Calculations on an ordered monolayer of the alkyne C14H26 (R-C≡CH → RCC* + ½ H2, R = dodecyl) on bare Al(111) surface (4.15 molecules per nm², 2 per cell) with r2SCAN+rVV10 on rev-vdW-DF2 geometries (remark: not checked against measurements) yield a work function of the uncoated surface of 4.15 eV.
Calculations on an ordered monolayer of the phosphonic acid C8H19O3P (R-PO(OH)2 → RPO3H* + ½ H2, R = octyl) on bare θ-TaN(0001), ending in Ta (3.36 molecules per nm², 1 per cell) with r2SCAN+rVV10 on rev-vdW-DF2 geometries (remark: not checked against measurements) yield a work function of the uncoated surface of 5.24 eV.
Calculations on an ordered monolayer of the carboxylic acid C13H26O2 (R-COOH → RCOO* + H*, R = dodecyl, H* on a surface anion) on bare RuO2(110) surface (3.4 molecules per nm², 2 per cell) with rev-vdW-DF2 (remark: not checked against measurements; r2SCAN+rVV10's magnetism here may be an artefact) yield a work function of the uncoated surface of 5.68 eV.
Calculations on an ordered monolayer of the amine C10H6F17N (R-NH2 → RNH2*, R = 1H,1H,2H,2H-perfluorodecyl) on bare TiN(100) surface (3.2 molecules per nm², 2 per cell) with optB88-vdW on rev-vdW-DF2 geometries (remark: not checked against measurements; noisy by about 0.05 eV) yield a work function of the uncoated surface of 3.19 eV.